Computed values

With LDA, we obtain for ScIn5Y2N8 in Pm (remark: doubtful: it includes the strain energy of another functional's geometry) an energy of mixing ΔE_mix (reference states: Sc3YN4 and In3YN4, both in space group P21/m) of 18.36 meV atom⁻¹.